In experiments on unstrained GeTe (R3m), the optical gap is 0.5 eV. When alpha-germanium monotelluride (R3m, rhombohedral) (applied [1-100]–[11-20] shear of +1.5%) is calculated with HSE06, the calculated band gap is 0.6 eV.
When SnFe3S2 (P63/mmc, hexagonal) is calculated with PBEsol+DMFT, the maximum long-time d-shell magnetic moment in the paramagnetic phase is 2.675 μB and the largest instantaneous d-shell magnetic moment is 2.847 μB.